Simulation summary

When Hg$_2$SeTe (#12) is calculated with rev-vdW-DF2, the volumetric mass density is 9.321 g/cc, the average nearest-neighbour interatomic distance is 2.914 angstrom, the cell length a is 13.18 angstrom, the unit-cell edge length b is 4.143 angstrom, the c-axis lattice parameter is 8.280 angstrom and the ∠(a, c) of the conventional cell is 106.7 degrees.
We ran r2SCAN on NaAgSe (#139) and found that its volumetric mass density is 3.715 g/cc, its average nearest-neighbour interatomic distance is 2.595 angstrom, its cell length a is 11.47 angstrom, its c-axis lattice parameter is 5.699 angstrom and its average distance from the Se site to its 2 nearest neighbors is 2.459 angstrom.
When Ga6N3AsP2 (P31m) is calculated with LDA, the volumetric mass density is 5.341 g/cc, the average nearest-neighbour interatomic distance is 2.056 angstrom, the cell length a is 6.052 angstrom, the c-axis lattice parameter is 5.854 angstrom and the mean distance between the Ga site and its first-shell neighbors is 2.048 angstrom.
We ran PBE+D3(BJ) on ScSbSTe$_2$ (#160) and found that its volumetric mass density is 5.531 g/cc, its average nearest-neighbour interatomic distance is 2.793 angstrom, its cell length a is 4.039 angstrom, its c-axis lattice parameter is 28.95 angstrom and its average distance from the Sc site to its 6 nearest neighbors is 2.902 angstrom.
When CdSe (cadmium selenide) (#154) is calculated with PBE+D3(BJ), the volumetric mass density is 6.536 g/cc, the average nearest-neighbour interatomic distance is 2.635 angstrom, the cell length a is 4.137 angstrom, the c-axis lattice parameter is 9.841 angstrom and the average distance from the Cd site to its 2 nearest neighbors is 2.635 angstrom. Experiment gives CdSe (hexagonal, P63mc) a density of 5.672 g/cm³ (single crystal).
We ran PBEsol on Nb7Mo (Pm-3) and found that its volumetric mass density is 8.848 g/cc, its average nearest-neighbour interatomic distance is 2.646 angstrom, its cell length a is 5.193 angstrom and its mean distance between the Nb site and its first-shell neighbors is 3.004 angstrom.
When ScGaAl$_2$O$_6$ (#155) (R32 atomic arrangement with 75% mixed pairs) is calculated with PBEsol, the volumetric mass density is 4.577 g/cc, the average nearest-neighbour interatomic distance is 1.916 angstrom, the cell length a is 4.984 angstrom and the c-axis lattice parameter is 26.78 angstrom.
We ran PBEsol on Li$_2$YInO$_4$ (#119) and found that its volumetric mass density is 5.056 g/cc, its average nearest-neighbour interatomic distance is 2.195 angstrom, its cell length a is 4.398 angstrom, its c-axis lattice parameter is 9.560 angstrom and its average distance from the Y site to its 6 nearest neighbors is 2.238 angstrom.
We ran PBEsol on WS$_3$ (tungsten trisulphide) (#74) and found that its volumetric mass density is 6.183 g/cc, its average nearest-neighbour interatomic distance is 2.289 angstrom, its cell length a is 6.718 angstrom, its unit-cell edge length b is 8.116 angstrom, its c-axis lattice parameter is 5.517 angstrom and its mean distance between the S site and its first-shell neighbors is 2.302 angstrom.
When Cs$_2$CdPbBr$_6$ (#225) is calculated with PBEsol, the volumetric mass density is 4.841 g/cc, the average nearest-neighbour interatomic distance is 3.013 angstrom, the cell length a is 11.35 angstrom and the average distance from the Br site to its 2 nearest neighbors is 2.837 angstrom.
When NbTi$_2$MoC$_4$ (#35) is calculated with PBE, the volumetric mass density is 6.314 g/cc, the average nearest-neighbour interatomic distance is 2.186 angstrom, the cell length a is 5.603 angstrom, the unit-cell edge length b is 5.995 angstrom, the c-axis lattice parameter is 5.208 angstrom and the average distance from the Ti site to its 6 nearest neighbors is 2.246 angstrom.
When HfTiSe$_2$Te$_2$ (#156) is calculated with r2SCAN+rVV10, the volumetric mass density is 6.665 g/cc, the average nearest-neighbour interatomic distance is 2.681 angstrom, the cell length a is 3.767 angstrom, the c-axis lattice parameter is 12.97 angstrom and the average distance from the Ti site to its 6 nearest neighbors is 2.682 angstrom.
We ran PBEsol on Nb (niobium metal) (#229) and found that its volumetric mass density is 8.854 g/cc, its average nearest-neighbour interatomic distance is 2.829 angstrom, its cell length a is 3.266 angstrom and its average distance from the Nb site to its 8 nearest neighbors is 2.829 angstrom. When it is measured, the density is 8.57 g/cm³ (cubic, 298 K) and a = 3.294 Å.
We ran PBE on CsCl-type ScMg and found that its volumetric mass density is 2.470 g/cc, its average nearest-neighbour interatomic distance is 3.116 angstrom, its cell length a is 3.598 angstrom and its average distance from the Sc site to its 8 nearest neighbors is 3.116 angstrom. In experiments on it, a = 3.597 Å (CsCl type, 298 K).
When vacancy-ordered double perovskite Cs2SnCl6 (Fm-3m) is calculated with PBE, the volumetric mass density is 3.184 g/cc, the average nearest-neighbour interatomic distance is 2.775 angstrom, the cell length a is 10.76 angstrom and the average distance from the Sn site to its 6 nearest neighbors is 2.479 angstrom. In experiments on it, a = 10.37 Å (K2PtCl6 type (J1_1)).
We ran PBE on MnCuPtGa (F-43m) and found that its volumetric mass density is 11.19 g/cc, its average nearest-neighbour interatomic distance is 2.643 angstrom, its cell length a is 6.105 angstrom and its average distance from the Cu site to its 8 nearest neighbors is 2.643 angstrom.
When NbWSi$_4$ (#65) is calculated with r2SCAN, the volumetric mass density is 7.704 g/cc, the average nearest-neighbour interatomic distance is 2.649 angstrom, the cell length a is 4.585 angstrom, the unit-cell edge length b is 7.980 angstrom, the c-axis lattice parameter is 4.584 angstrom and the average distance from the Nb site to its 10 nearest neighbors is 2.652 angstrom.
We ran PBE on LaRh$_2$As$_2$ (#129) and found that its volumetric mass density is 8.703 g/cc, its average nearest-neighbour interatomic distance is 2.649 angstrom, its cell length a is 4.337 angstrom, its c-axis lattice parameter is 10.03 angstrom and its average distance from the La site to its 16 nearest neighbors is 3.310 angstrom. Experimentally, it has a = 4.315, c = 9.862 Å (tetragonal).
We ran PBE on ZrTaC$_2$ (#25) and found that its volumetric mass density is 9.774 g/cc, its average nearest-neighbour interatomic distance is 2.281 angstrom, its cell length a is 2.895 angstrom, its unit-cell edge length b is 3.151 angstrom, its c-axis lattice parameter is 5.516 angstrom and its average distance from the C site to its 12 nearest neighbors is 2.670 angstrom.
We ran PBEsol on SiZrO4 (P21/c) (at 3 GPa) and found that its volumetric mass density is 5.111 g/cc, its average nearest-neighbour interatomic distance is 1.823 angstrom and its shortest Zr–X distance (X any atom) is 2.027 angstrom. Experimentally, SiZrO4 (phase not stated) at ambient pressure has a density of 4.5 g/cm³ (288 to 298 K).
When In (Cmme) (at 1 GPa) is calculated with PBE, the volumetric mass density is 7.132 g/cc, the average nearest-neighbour interatomic distance is 3.280 angstrom and the shortest In–X distance (X any atom) is 3.280 angstrom. Experimentally, In (distorted ccp, I4/mmm) at ambient pressure has a density of 7.31 g/cm³.
We ran PBEsol on NaLiNb$_2$S$_6$ (#155) and found that its volumetric mass density is 3.415 g/cc, its average nearest-neighbour interatomic distance is 2.444 angstrom, its cell length a is 6.521 angstrom, its c-axis lattice parameter is 16.16 angstrom and its average distance from the Na site to its 3 nearest neighbors is 2.698 angstrom.
We ran PBEsol on CuAu2In3 (P3m1) and found that its volumetric mass density is 10.92 g/cc, its average nearest-neighbour interatomic distance is 2.721 angstrom, its cell length a is 3.417 angstrom, its c-axis lattice parameter is 12.06 angstrom and its average distance from the Cu site to its 6 nearest neighbors is 2.628 angstrom.
When MnBN$_2$ (#187) is calculated with rVV10, the volumetric mass density is 3.075 g/cc, the average nearest-neighbour interatomic distance is 1.638 angstrom, the cell length a is 2.837 angstrom and the average distance from the Mn site to its 3 nearest neighbors is 1.638 angstrom.